We ran RPBE//r²SCAN+rVV10 on the ligand transfer F* + SiHCl(CH3)2 → Cl* + SiHF(CH3)2, which hands Cl to a top Mg atom (originally bonded to 5 F) on (110) surface of MgF2 (1.58 nm² surface cell) (remark: not checked against measurements) and found that its E(most strongly bound state found) − E(separated reactants) is -0.18 eV.
When the ligand transfer F* + GeCl4 → Cl* + GeFCl3, which hands Cl to a top Al atom (originally bonded to 2 O and 2 F) on fluorinated α-Al2O3(0001) with 10.2 F/nm² (1.37 nm² surface cell) is calculated with HSE06-D3(BJ)//r²SCAN+rVV10 (remark: not checked against measurements; the starting site has a lower form), the E(most strongly bound state found) − E(separated reactants) is -0.64 eV and the ΔEr from the lowest-energy bound state found to the separated products is 0.90 eV.
When the ligand transfer F* + AlCl(CH3)2 → CH3* + AlFCl(CH3), which hands CH3 to a top Hf atom (originally bonded to 5 F and 3 O) on HfO2(-111) (monoclinic, fluorinated surface, 18.3 F/nm²) (1.31 nm² surface cell) is calculated with RPBE//r²SCAN+rVV10 (remark: not checked against measurements; the starting site has a lower form; the surface is metastable, as it has a lower form), the E(most strongly bound state found) − E(separated reactants) is -1.40 eV.
When the ligand transfer F* + SiCl2(CH3)2 → Cl* + SiFCl(CH3)2, which hands Cl to a top Zn atom (originally bonded to 4 F and 1 O) on fluorinated (10-10)-oriented wurtzite ZnO, fluorine areal density 11.9×10¹⁴ cm⁻² (1.34 nm² surface cell) is calculated with HSE06-D3(BJ)//r²SCAN+rVV10 (remark: not checked against measurements; the surface is metastable, as it has a lower form), the E(most strongly bound state found) − E(separated reactants) is -1.68 eV and the ΔEr from the lowest-energy bound state found to the separated products is 0.66 eV.